Calculated properties

Q: What does r²SCAN shifted to the HSE06 gap + SOC give for the lithium gold nitride Li7AuN2 in No. 65?
A: The calculated absorption onset energy minus bandgap is 0.00 eV, the absorption threshold for vertical transitions at α = 10 μm⁻¹ is 1.27 eV, the direct-transition absorption coefficient α(589 nm) is 31 per μm and the ideal solar conversion efficiency of a 0.5 micron thick PV cell without phonon-assisted absorption is 2.3 %.

Task: estimate the DFT (r2SCAN) result for Zr5Au3 in P4/mmm.
Answer: average Au Bader charge -1.56 e